PBEsol gives RbCsO2 [#44] an ε(0) of 7.

RPBE gives Li4NH [I41/a] an E_f of -0.4 eV atom⁻¹.